Q: What does LAK on r²SCAN geometries give for an In atom (bonded to 5 O; 3.21 Å from the defect) at an O vacancy (charge 0; the missing O was bonded to 1 In, 1 Ga and 1 Zn; nearest metals Ga at 1.5 Å, In at 1.7 Å, Zn at 2.3 Å, In at 3.2 Å and Zn at 3.4 Å) in amorphous In-Ga-Zn oxide (In:Ga:Zn = 4:2:3) (remark: such values missed their lab check, which had only other elements; a learned potential made the glass; the sign means little, as η is near 1)?
A: The C_Q (e²qQ/h) of ¹¹⁵In is 133 MHz.